Crystal & System & Functional & Remark & Result \\
\hline
gaseous WO(OH)2 & name: dihydroxooxotungsten & ωB97X-D3(BJ) & - & length of the shortest bond between central W and ligand O 1.682 angstrom; max. central atom-ligand distance d(W-O) 1.862 angstrom; smallest O–W–O bond angle 118 deg; largest angle subtended at W by two O atoms 125 deg \\
gaseous WO2(OMe)2⁻ & doublet, anion of: dimethoxodioxotungsten & ωB97X-D3(BJ) & - & length of the shortest bond between central W and ligand O 1.744 angstrom; max. central atom-ligand distance d(W-O) 1.981 angstrom; smallest O–W–O bond angle 85 deg; largest angle subtended at W by two O atoms 115 deg \\
gaseous WOCl4(OMe2)⁻ & doublet, anion of: tetrachloro(dimethyl ether)oxotungsten & ωB97X-D3(BJ) & - & length of the shortest bond between central W and ligand O 1.671 angstrom; max. central atom-ligand distance d(W-O) 2.490 angstrom; center-to-ligand W-Cl separation 2.378 angstrom; smallest Cl–W–Cl bond angle 88 deg; largest angle subtended at W by two Cl atoms 160 deg; min ∠Cl-W-O 79 deg \\
gaseous WOCl4(OMe2) & - & PBE0-D3(BJ) & - & d_min(W-O), central atom to ligand 1.664 angstrom; upper end of the range of central W to ligand O distances 2.441 angstrom; W-Cl bond length (central atom to ligand) 2.299 angstrom; IAO partial charge of the central W atom 1.55 e; net Bader charge on the W center 2.73 e \\
gaseous WO2(OMe)⁻ & singlet, anion of: methoxodioxotungsten & ωB97X-D3(BJ) & - & length of the shortest bond between central W and ligand O 1.736 angstrom; max. central atom-ligand distance d(W-O) 1.917 angstrom; smallest O–W–O bond angle 116 deg; largest angle subtended at W by two O atoms 122 deg \\
gaseous [W(OEt)5]2 & - & PBE0-D3(BJ) & a ground state's spin is unsure & d_min(W-O), central atom to ligand 1.884 angstrom; upper end of the range of central W to ligand O distances 2.111 angstrom; IAO partial charge of the central W atom 1.81 e; net Bader charge on the W center 2.88 e; interatomic distance between the two central atoms 3.328 angstrom \\
gaseous WO2(OMe)2 & name: dimethoxodioxotungsten & ωB97X-D3(BJ) & - & length of the shortest bond between central W and ligand O 1.707 angstrom; max. central atom-ligand distance d(W-O) 1.864 angstrom; smallest O–W–O bond angle 109 deg; largest angle subtended at W by two O atoms 110 deg \\